{"compound": "Sc₃Ca₂Se₆", "space_group": "C2/m", "method": "MACE-MPA-0 (machine-learned potential)", "remark": "without LO-TO splitting", "maximum zone-center phonon frequency (no LO-TO splitting) [cm-1]": 237}
{"compound": "TaScCa₂O₆", "space_group": "P4/mmm", "method": "r²SCAN", "ΔHf [eV atom⁻¹]": -3.36}
{"compound": "BiZnHf", "space_group": "I4/mmm", "method": "r2SCAN-L", "cell volume per atom [Å³/atom]": 22.7}
{"compound": "BaZrV2O8", "space_group": "P-3m1", "method": "GGA-PBEsol", "remark": "doubtful: two programs disagree under PBEsol", "extinction coefficient at 589 nm": 0.000, "extinction coefficient at 193 nm": 0.848}
{"compound": "CaTiPb2O6", "space_group": "P4mm", "system": "+1.5% biaxial strain in the (001) plane", "method": "r²SCAN", "me* [m₀]": 0.33}
{"compound": "NiCoSi₂", "space_group": "Pmc2₁", "method": "r2SCAN+rVV10", "density of states within about 0.2 eV of the Fermi energy [states/eV per atom]": 0.312}
{"compound": "Co3AgCu3", "space_group": "I4mm", "method": "EAM (force field)", "bulk elastic modulus [GPa]": 128}
{"compound": "Al₄SeS₃", "space_group": "P1", "system": "on the lattice of Ga4SeS3", "method": "rev-vdW-DF2", "orientationally averaged effective hole mass (harmonic average) [m₀]": 0.490}
{"compound": "NaO₂I", "space_group": "C2/c", "method": "MACE-MPA-0 (machine-learned potential)", "cell volume per atom [Å³/atom]": 18.4}
{"compound": "HfO2", "space_group": "Pca21", "system": "-0.75% uniaxial strain along [001]", "method": "PET-OMat-S+D3(BJ) (machine-learned potential)", "strain energy per atom [meV/atom]": 0.656, "uniaxial stress (tension positive) [GPa]": -2.545}
{"compound": "MgHg2WN4", "space_group": "I-42m", "method": "PET-MAD-S 1.6 (machine-learned potential)", "remark": "without LO-TO splitting", "maximum zone-center phonon frequency (no LO-TO splitting) [cm-1]": 848}
{"compound": "InAu", "space_group": "Pnma", "system": "+1.2% uniaxial strain along [100]", "method": "rMS-RPBEl", "density of states within about 0.2 eV of the Fermi energy [states/eV per atom]": 0.287}
{"compound": "Co₃Hf₂Si₄", "space_group": "P3̄m1", "method": "vdW-DF-C09", "density of states within about 0.2 eV of the Fermi energy [states/eV per atom]": 0.686}
{"compound": "PtCo₂PdGe₂", "space_group": "Amm2", "system": "at 4.5 GPa", "method": "HSE12s", "total magnetic moment per atom [μ_B/atom]": 0.00}
{"compound": "ZrSeTe", "space_group": "I212121", "method": "r²SCAN", "ΔHf [eV atom⁻¹]": -0.97}
{"compound": "La₈AsP₃Sb₄", "space_group": "I4/mmm", "method": "MACE-MPA-0 (machine-learned potential)", "lowest optical-branch frequency at the BZ center (negative for an imaginary mode) [cm-1]": 55.34}
{"compound": "PbIrBaO₆", "space_group": "P312", "method": "TM", "density of states within about 0.2 eV of the Fermi energy [states/eV per atom]": 0.353, "spin polarization near EF [%]": 60.08, "largest on-site spin moment [μB]": 1.375}
{"compound": "MoNbTe₄", "space_group": "P3̄m1", "method": "AM05", "density of states within about 0.4 eV of the Fermi energy [states/eV per atom]": 0.475}
{"compound": "Ga₄Au₃NiCa₂", "space_group": "P4̄m2", "method": "WC", "calculated band gap Eg [eV]": 0.00}
{"compound": "CdRu₃Ta₈", "space_group": "P4/mmm", "method": "MACE-MPA-0 (machine-learned potential)", "lowest optical-branch frequency at the BZ center (negative for an imaginary mode) [cm-1]": 37.34}
{"compound": "Na2BaSrB2O6", "space_group": "C2/m", "system": "C2/m order with 60% unlike pairs", "method": "r²SCAN", "volumetric mass density [g cm⁻³]": 4.191, "avg. NN distance rNN [Å]": 1.752, "lattice constant a [Å]": 13.94, "b-axis length [Å]": 5.476, "length of lattice vector c [Å]": 9.377, "conventional-cell β [°]": 120.7}
{"compound": "Fe₃Ge", "space_group": "Fm3̄m", "method": "SCAN+rVV10", "calculated band gap Eg [eV]": 0.00}
{"compound": "RhCdCl₆", "space_group": "R3̄", "method": "GGA-PBEsol", "density of states within about 0.2 eV of the Fermi energy [states/eV per atom]": 0.715}
{"compound": "Mn₂LaSr₂O₇", "space_group": "I4mm", "system": "spins alternating (100) planes", "method": "r²SCAN", "total magnetic moment per atom [μ_B/atom]": 0.00}